{"formula": "a-InGaZnO4", "case": "O atom (bonded to 1 In and 3 Zn; 2.88 Å from the defect) at an O vacancy holding one H (charge -1; as H on metal; the missing O was bonded to 1 Ga and 2 Zn; nearest metals Zn at 1.9 Å, Ga at 2.0 Å, Zn at 2.1 Å, Ga at 2.6 Å and Zn at 2.9 Å)", "xc": "r2SCAN", "remark": "not checked against measurements; a learned potential made the glass; metals trap two of the electrons, and in HSE06 such forms are almost never as stable as charge +1; includes a lasting rearrangement of the glass; without the cell's charged background, about 0.2 eV higher per unit of positive charge; with the core hole its sign may differ", "initial-state O 1s binding-energy shift (relative to its element's mean in the defect-free film) [eV]": 0.60, "initial-state O 1s binding-energy shift (relative to the same atom without the defect) [eV]": 0.28}